Calculated properties

FeCo4Ga3 in Pmmm by DFT-r2SCAN (remark: doubtful) -> average DOS within approximately ±0.2 eV of the Fermi level 0.357 states/eV per atom, spin polarisation of the electronic states near the Fermi level 36.78 %, highest spin magnetic moment among all atomic sites 3.061 μ_B
Y3Ir2AgIn3 in #189, P = 2 GPa by revTPSS -> mean atomic volume 20.9 A^3/atom
TiV5Cr2 in #139, at the lattice parameters of TiV5W2 by DFT-r2SCAN (remark: doubtful) -> average DOS within approximately ±0.2 eV of the Fermi level 1.386 states/eV per atom, spin polarisation of the electronic states near the Fermi level 26.54 %, highest spin magnetic moment among all atomic sites 2.265 μ_B
WGeO4 in Pnna, -1% biaxial strain in the (001) plane by DFT-r2SCAN -> average electron effective mass 1.67 m0
RbBe4As2P in C2/m by PBE0 -> theoretical energy gap 1.29 eV
ScPt5As in #123 by DFT-PBEsol -> enthalpy of formation -0.76 eV/atom
UCoGa5 in #123, +3% strain applied along the [001] axis by WC -> average DOS within approximately ±0.2 eV of the Fermi level 0.764 states/eV per atom
platinum in #166 by DFT-r2SCAN -> average DOS within approximately ±0.2 eV of the Fermi level 1.684 states/eV per atom, mean carrier speed at the Fermi energy 3.838 10⁵ m/s, energy relative to fcc 37.91 meV atom⁻¹
ZrIr7 in #225 by DFT-PBEsol -> ν_VRH 0.254, polycrystalline longitudinal sound velocity 5.445 km/s, aggregate shear-wave velocity V_S 3.127 km/s, Debye temperature from elastic constants 423.1 K
Ag2CdSiS2Se2 in #5 by DFT-PBEsol (remark: doubtful) -> average high-frequency dielectric constant 8.033, zero-frequency electronic refractive index (directional average) 2.834
TaNbCo2Ag4 in #115 by DFT-PBEsol -> average DOS within approximately ±0.2 eV of the Fermi level 0.986 states/eV per atom
Nb2Ir3Ru3 in #164 by HSE12s+SOC -> mean atomic volume 14.3 A^3/atom